First-principles data

When tetragonal Sc₂CuGa (P4/mmm) is calculated with GGA-PBEsol, the bulk modulus K is 93 GPa. When cubic elemental silicon (Ia3̄) (pressurized to 2 GPa) is calculated with PET-OMAD-S (machine-learned potential), the bulk modulus K is 94 GPa. In experiments on Si (Si-III (bc8), Ia-3), the bulk modulus is 117 GPa (pressure derivative fixed at 5, compression).